Computed values

Crystal & Case & Functional & Remark & Result \\
\hline
amorphous InGaZnO4 (cooled at 3 K/ps) & Zn atom (bonded to 5 O at 1.95 to 2.28 Å), defect-free, quenched sample 8 & HSE06 on r2SCAN geometries & such values missed their lab check; a learned potential made the glass; the sign means little, as η is near 1 & ⁶⁷Zn NMR quadrupolar coupling parameter C_Q -14.6 MHz \\
amorphous 2:1:3 indium-gallium-zinc oxide & Zn atom (bonded to 4 O; 3.25 Å from the defect) at an O vacancy holding one H (charge -1; as H on metal; the missing O was bonded to 2 In, 1 Ga and 1 Zn; nearest metals In at 2.1 Å, Zn at 2.1 Å, Ga at 2.1 Å, In at 2.2 Å and Zn at 3.3 Å) & HSE06 on r2SCAN geometries & such values missed their lab check; a learned potential made the glass; metals trap two of the electrons, and in HSE06 such forms are almost never as stable as charge +1; includes a lasting rearrangement of the glass; the sign means little, as η is near 1 & ⁶⁷Zn NMR quadrupolar coupling parameter C_Q 19.4 MHz \\
amorphous 1:3:2 indium-gallium-zinc oxide & Zn atom (bonded to 4 O; 3.88 Å from the defect) at interstitial H (charge -1; as a hydroxyl; nearest metals Zn at 2.5 Å, In at 2.7 Å, Ga at 2.8 Å, In at 2.8 Å and In at 3.0 Å) & HSE06 on r2SCAN geometries & such values missed their lab check; a learned potential made the glass; metals trap two of the electrons, and in HSE06 such forms are almost never as stable as charge +1; includes a lasting rearrangement of the glass & ⁶⁷Zn NMR quadrupolar coupling parameter C_Q 17.5 MHz \\
amorphous 1:3:6 indium-gallium-zinc oxide & Zn atom (bonded to 4 O; 3.56 Å from the defect) at an O vacancy (charge +2; the missing O was bonded to 2 Ga and 2 Zn; nearest metals Zn at 2.4 Å, Ga at 2.4 Å, Zn at 2.5 Å, Ga at 3.0 Å and Zn at 3.1 Å) & LAK on r2SCAN geometries & such values missed their lab check; a learned potential made the glass; the sign means little, as η is near 1 & ⁶⁷Zn NMR quadrupolar coupling parameter C_Q 21.0 MHz \\
amorphous 3:1:2 indium-gallium-zinc oxide & Zn atom (bonded to 4 O; 3.82 Å from the defect) at an O vacancy holding one H (charge +1; as H on metal; the missing O was bonded to 2 In and 2 Zn; nearest metals Zn at 1.8 Å, In at 2.1 Å, In at 2.5 Å, Zn at 2.6 Å and In at 3.1 Å) & HSE06 on r2SCAN geometries & such values missed their lab check; a learned potential made the glass & ⁶⁷Zn NMR quadrupolar coupling parameter C_Q 19.8 MHz \\
amorphous 1:1:2 indium-gallium-zinc oxide & Zn atom (neighbours O at 1.88, 1.91 and 2.00 Å; H at 1.80 Å; nearest metal In at 3.05 Å; 1.8 Å from the defect) at an O vacancy holding two H (charge +2; as one H on metal and a hydroxyl; the missing O was bonded to 1 In, 1 Ga and 2 Zn; nearest metals In at 2.0 Å, Zn at 2.2 Å, Zn at 2.4 Å, Ga at 2.6 Å and Zn at 3.5 Å) & LAK on r2SCAN geometries & such values missed their lab check; a learned potential made the glass; includes a lasting rearrangement of the glass & ⁶⁷Zn NMR quadrupolar coupling parameter C_Q -27.8 MHz; asymmetry η$_Q$ of the quadrupole coupling tensor 0.28 \\
amorphous 5:1:6 indium-gallium-zinc oxide & Zn atom (bonded to 5 O; 3.95 Å from the defect) at an O vacancy holding one H (charge +1; as H on metal; the missing O was bonded to 2 In and 2 Zn; nearest metals Zn at 2.0 Å, In at 2.2 Å, Zn at 2.2 Å, In at 2.3 Å and Ga at 3.7 Å) & LAK on r2SCAN geometries & such values missed their lab check; a learned potential made the glass & ⁶⁷Zn NMR quadrupolar coupling parameter C_Q 22.6 MHz \\
a-InZnO (In:Zn = 1:3) & Zn atom (bonded to 5 O; to 4 O without the defect; 2.30 Å from the defect) at interstitial H (charge -1; as a hydroxyl; nearest metals Zn at 2.3 Å, Zn at 2.5 Å, Zn at 2.6 Å, In at 2.7 Å and Zn at 3.0 Å) & r²SCAN & such values missed their lab check; a learned potential made the glass; it may ionize in a larger cell; metals trap two of the electrons, and in HSE06 such forms are almost never as stable as charge +1 & ⁶⁷Zn NMR quadrupolar coupling parameter C_Q 18.3 MHz; asymmetry η$_Q$ of the quadrupole coupling tensor 0.53 \\
amorphous 1:1:4 indium-gallium-zinc oxide & Zn atom (bonded to 4 O; 3.78 Å from the defect) at an O vacancy holding one H (charge -1; as H on metal; the missing O was bonded to 1 Ga and 2 Zn; nearest metals Zn at 1.6 Å, Zn at 1.7 Å, Zn at 2.1 Å, Zn at 2.2 Å and Zn at 3.3 Å) & LAK on r2SCAN geometries & such values missed their lab check; a learned potential made the glass; it may ionize in a larger cell; metals trap two of the electrons, and in HSE06 such forms are almost never as stable as charge +1; includes a lasting rearrangement of the glass & ⁶⁷Zn NMR quadrupolar coupling parameter C_Q -21.9 MHz \\
amorphous 4:2:3 indium-gallium-zinc oxide & Zn atom (bonded to 5 O; 3.91 Å from the defect) at an O vacancy (charge 0; the missing O was bonded to 1 In, 1 Ga and 2 Zn; nearest metals Ga at 1.7 Å, Zn at 1.9 Å, Zn at 2.0 Å, In at 2.9 Å and Ga at 3.2 Å) & r²SCAN & such values missed their lab check; a learned potential made the glass & ⁶⁷Zn NMR quadrupolar coupling parameter C_Q 7.3 MHz; asymmetry η$_Q$ of the quadrupole coupling tensor 0.74 \\
amorphous Ga-Zn oxide (Ga:Zn = 2:1) & Zn atom (bonded to 5 O; 3.19 Å from the defect) at an O vacancy (charge 0; the missing O was bonded to 3 Ga; nearest metals Ga at 1.4 Å, Ga at 1.6 Å, Ga at 2.3 Å, Zn at 3.2 Å and Ga at 3.3 Å) & r²SCAN & such values missed their lab check; a learned potential made the glass & ⁶⁷Zn NMR quadrupolar coupling parameter C_Q -21.4 MHz; asymmetry η$_Q$ of the quadrupole coupling tensor 0.32 \\
amorphous In-Zn oxide (In:Zn = 1:2) & Zn atom (bonded to 4 O at 1.95 to 1.99 Å), defect-free, quenched sample 2 & r²SCAN & such values missed their lab check; a learned potential made the glass & ⁶⁷Zn NMR quadrupolar coupling parameter C_Q 9.3 MHz; asymmetry η$_Q$ of the quadrupole coupling tensor 0.75 \\